compound, case, method, remark, "initial-state average ICOHP of the back bonds to O left unbroken, for surface Al that gains 1 added Cl neighbours [eV]", "average Al-O back-bond ICOHP after surface modification (unbroken bonds, surface Al with 1 added Cl) [eV]"
initially pristine α-Al2O3(0001) with HCl adsorbed at 0.7 nm⁻², 1.37 nm² cell, r2SCAN+rVV10, from a provisional projection, -6.94, -5.66